First-principles data

We ran DD-PBE0 on HSE06 geometries on Sb on Zn's site in wurtzite ZnO [P63mc] (charge +2, spin 1/2, about C3v symmetry, nucleus: Zn with 4 O at 1.93 to 2.11 Å, 3.31 Å from the atom with the most spin, mean of 3 alike) (remark: this charge is never the stable one; the isotropic part lacks core polarization) and found that its isotropic hyperfine coupling constant of ⁶⁷Zn is -0.44 MHz and its Zn-67 anisotropic HFCC A_dip (A∥ = A_iso + 2A_dip) is 0.32 MHz.